Calculated properties

| Compound | Space group | System | Theory | Remark | Result |
|---|---|---|---|---|---|
| InGaAs2 | I-42d | (102) surface | r2SCAN+rVV10 | - | surface energy 0.76 J/m2 |
| Sr₂FeSbO₆ | C2/m | - | r2SCAN+rVV10 | or more | electron mass in the heaviest direction 50 mₑ; hole mass in the heaviest direction 50 mₑ |